* ZrMoC2 (R-3m), -3.6% [0001] uniaxial strain: CHGNet 0.3.0 (machine-learned potential) mean atomic volume 11.5 Å3/atom
* NiAg (P4/mmm), lattice fixed to that of NiCu: PBE net spin moment 0.02 μB/atom
* ZnSiO3 (R32), +2% (0001) biaxial strain: rigid-ion Morse (force field) energy relative to the unstrained structure 10.15 meV per atom, average in-plane normal stress (+ tensile, − compressive) 8.722 GPa
* HfSnS2Se2 (Cm), +0.8% biaxial strain in the (001) plane: optB88-vdW mean atomic volume 25.9 Å3/atom
* CdHg2ZnTe4 (Pmm2), +2.4% [001] uniaxial strain, lateral dimensions fixed: LAK calculated E_gap 0.33 eV
* SnHf3O8 (P3m1): PBE (remark: doubtful) directionally averaged hole effective mass (harmonic mean) 1.789 m₀
* Mg2CdZnS4 (P4/mmm): RPBE (remark: doubtful) density of states within about 0.2 eV of the Fermi energy 0.041 states/eV per atom
* MgSiCSe (R3m): MACE-MPA-0 (machine-learned potential) Voigt–Reuss–Hill shear modulus 13.41 GPa, VRH Young's modulus 36.83 GPa, elastic tensor component C11 72.29 GPa, elastic tensor component C12 35.90 GPa, elastic tensor component C13 27.43 GPa, elastic tensor component C33 113.7 GPa
* LaRhGa3 (I4mm): PET-OMat-S (machine-learned potential) B0 78 GPa
* TiTaCN (R3m), at 2 GPa: SevenNet-l3i5 (machine-learned potential) mean atomic volume 10.5 Å3/atom
* ordered Sn0.4Si0.6O2 (C2): MACE-MPA-0 (machine-learned potential) lowest optical-branch frequency at the BZ center (negative for an imaginary mode) -34.85 cm⁻¹
* CaAl2ZrO6 (P4/mmm), lattice fixed to that of SrAl2ZrO6: SCAN calculated E_gap 2.15 eV